Calculated properties

La2Bi4O9 (space group C2) by hybrid DFT (HSE06) -> theoretical minimum direct band gap 2.56 eV, theoretical band-gap energy (incl. SOC) 2.39 eV
Al₇CuGeP₈S₈Zn₇ (space group R3m) by r2SCANh -> theoretical minimum direct band gap 1.60 eV, theoretical band-gap energy (incl. SOC) 1.60 eV, signed distance to the hull of all other phases (positive above) 18 meV/atom
wurtzite AlSb (space group P63mc) by r2SCAN+rVV10 -> theoretical minimum direct band gap 1.41 eV; vs experiment: AlSb (zincblende, F-43m): smallest direct gap = 2.3 eV (0 K, at zone centre)
GaO₄V (space group P3₁21) by hybrid DFT (HSE06) -> theoretical minimum direct band gap 5.11 eV
La₂MgO₆Si (space group R-3) by hybrid DFT (HSE06) -> theoretical minimum direct band gap 5.63 eV
pyrite-type CdS₂ (space group Pa-3) by DFT (r2SCAN) -> theoretical minimum direct band gap 1.86 eV
CdSe₄SiSr (space group Ama2) by DFT (r2SCAN) -> theoretical minimum direct band gap 2.55 eV, theoretical band-gap energy (incl. SOC) 2.51 eV
Ba3Sc2Te2O12 (space group P-6m2) by hybrid DFT (HSE06) -> theoretical minimum direct band gap 3.92 eV
Cu₂O₁₁Ti₅ (space group P-1) by hybrid DFT (HSE06) -> theoretical minimum direct band gap 2.42 eV
CuF₆Mg (space group P-1) by hybrid DFT (HSE06) -> theoretical minimum direct band gap 1.90 eV
F₄LiNa₃ (space group Pm-3m) by HSEsol -> theoretical minimum direct band gap 8.94 eV, calculated density 2.82 g cm⁻³, signed distance to the hull of all other phases (positive above) 55 meV/atom
GeO₃Tl₂ (space group P2₁), NSP calculation by hybrid DFT (HSE06) -> theoretical minimum direct band gap 2.75 eV, calculated density 7.46 g cm⁻³